crystal	symmetry	theory	elastic constant (C11) [GPa]	elastic constant (C12) [GPa]	elastic constant (C13) [GPa]	elastic constant (C33) [GPa]	elastic constant (C44) [GPa]	elastic constant (C14) [GPa]
Ca2GaPt3	R-3m	r2SCAN	228	76.3	77.6	220	31.8	5.0